Computed values

We ran a mean-field microkinetic model on optB88-vdW//rev-vdW-DF2 (worse than guessing on published processes) on thermal Ir ALD on Ir(111) using (MeCp)Ir(CHD) followed by HCOOH (doses: 10 Pa for 2 s then 100 Pa for 10 s, with 5 s purges, chd: 1,3-cyclohexadiene) (remark: this model missed its lab check; the model has no sink for the precursor's carbon, so any that stays limits growth; no growth of Ir, with solid C favoured; that may be false, as this functional puts deposition too far uphill; not yet steady) and found that its net Ir loading per cycle at T = 100 °C is 0.011 atoms/nm².
When thermal IrSi ALD on Si-terminated IrSi(011) (cell axes b < a < c) with Ir(acac)(CO)₂ as the first precursor and SiH₃CH₃ as the second (doses: 10 Pa for 2 s then 100 Pa for 10 s, with 5 s purges, acac: acetylacetonate) is calculated with a mean-field microkinetic model on RPBE//rev-vdW-DF2 (worse than guessing on published processes) (remark: this model missed its lab check; growth from the precursor alone may be false; the precursor already loosens a ligand as it lands; the model has no sink for the precursor's carbon, so any that stays limits growth; saturation is unsure, as dense layers rebuild the surface; self-limited growth, off the film's composition), the net Ir loading per cycle at T = 400 °C is 6.2 atoms/nm² and the net Si loading per cycle at T = 400 °C is 10 atoms/nm².